DFT results

K2MnO2 (space group Ibam) | DFT-r2SCAN | mass per unit volume: 3.21 g/cm^3 | E_compound − E_competing phases: 53 meV/atom | E_coh per atom: 3.70 eV per atom
BaBeSi₂O₆ (space group P2₁, monoclinic) | DFT-r2SCAN | mass per unit volume: 4.09 g/cm^3 | E_coh per atom: 6.36 eV per atom
NiBe2 (space group P6422) | DFT-r2SCAN | mass per unit volume: 4.98 g/cm^3 | E_compound − E_competing phases: 40 meV/atom | E_coh per atom: 4.40 eV per atom | DOS at the Fermi level: 0.32 per eV per atom
Ho₂Au₅ (space group P2₁/m, monoclinic) | DFT-PBE | mass per unit volume: 15.32 g/cm^3 | E_compound − E_competing phases: 20 meV/atom | DOS at the Fermi level: 0.29 per eV per atom
NaCaAl4 (space group F-43m) | DFT-PBE | mass per unit volume: 2.24 g/cm^3 | E_compound − E_competing phases: 32 meV/atom | E_coh per atom: 2.92 eV per atom | DOS at the Fermi level: 0.63 per eV per atom
SrMg₂N₂ (space group P3̄m1, trigonal) | DFT-r2SCAN | mass per unit volume: 3.80 g/cm^3 | E_compound − E_competing phases: -30 meV/atom | E_coh per atom: 3.83 eV per atom
GdOF (space group C2/m) | DFT-r2SCAN | mass per unit volume: 5.64 g/cm^3 | E_compound − E_competing phases: 186 meV/atom | E_coh per atom: 6.50 eV per atom; vs measured: GdOF (phase not stated): density 7.67 g/cm³
HoAu (space group Cmcm, orthorhombic) | DFT-r2SCAN | mass per unit volume: 12.98 g/cm^3 | E_compound − E_competing phases: -93 meV/atom | DOS at the Fermi level: 0.64 per eV per atom